{"compound": "clean GaN(11-20)", "system": "reaction AsH3(g) → AsH2* + H* (dissociative adsorption; AsH2 goes to the Ga atom and H to the N atom) at two bonded surface atoms (bare Ga and bare N), 1.14 nm² cell", "method": "r2SCAN+rVV10", "length of the new As-Ga bond in the product [Å]": 2.42, "length of the new H-N bond in the product [Å]": 1.02}